Computed values

r2SCAN predicts that ThRh2B2C in I4/mmm has a r2SCAN resistivity of a square wire of width 8 nm at 300 K of 27.8 uOhm cm.
r2SCAN, harmonic gives TmRhO3 in Pnma a lowest zone-center optical phonon frequency from r2SCAN (imaginary modes shown as negative) of 35 1/cm, a highest optical phonon frequency at the Gamma point calculated with r2SCAN without LO/TO splitting of 622 1/cm, a lowest r2SCAN phonon frequency at zone-boundary points q = G/2 (negative if imaginary) of 44 1/cm, a max. imag. phonon freq. (r2SCAN, listed as negative, 0 if none) of 0 1/cm, a highest frequency in the r²SCAN phonon dispersion of 674 1/cm and a ⟨ω_ph⟩ (r2SCAN) of 351 1/cm.